Calculated properties

compound  space group  case  functional  result
YbMn4Al8(110) slab  I4/mmm, no. 139  outermost layer a half layer of Mn, subsurface 2 Al  r2SCAN  scalar surface stress ½ Tr f (positive if tensile) 0.9 N/m
SrGe7P12(10-11) slab  R-3, no. 148  outermost layer Ge, subsurface P, from the bulk band edges  HSE06  electron affinity (EA) 3.86 eV